r2SCAN on r2SCAN+rVV10 geometries predicts that a surface Cu atom (bonded to 9 Cu, and to F of the adsorbate; level with the adsorbate-free surface's top heavy atom; one of 6 alike) beside reacted SF6 (split into F3S (with no bond to the surface) and 3 × F (on Cu)) on pristine copper (111) substrate (surface coverage 1.14 nm⁻²) (remark: other products may be lower) has a Bader charge on Cu in the ground state of 0.17 e and a Bader charge of Cu with the core hole (hole charge included) of 0.66 e.